rev-vdW-DF2 predicts that ScCp3 adsorbed on Al/Sc-terminated Al3Sc(111) precovered with 6.9 CH3 per nm² (slab area 2.03 × 10⁻¹⁴ cm² per cell) has a longest Sc–C bond in the adsorbed species of 2.68 Å and a d_max(C-C) within the adsorbate of 1.42 Å.